Calculated properties

[r2SCAN+rVV10] hydroxylated (001) surface of anatase TiO2 with 4.7 terminal OH groups per nm², surface O atom (bonded to Ti, and to Ti of the adsorbate; 0.1 Å above the adsorbate-free surface's top heavy atom; one of 2 alike) beside the adsorbed product of the step O-H* + O-Ti(C5H5)(NMe2)2* → (O)2Ti(C5H5)(NMe2)* + HNMe2 (earlier: TiCp(NMe2)3 binds at O-H and loses NMe2 as HNMe2), coverage 0.78 × 10¹⁴ cm⁻² (remark: the real surface's full reconstruction is left out; the product may have lower forms): oxygen–titanium bond length = 1.76 Å, length of the O-Ti bond to the adsorbed species = 1.85 Å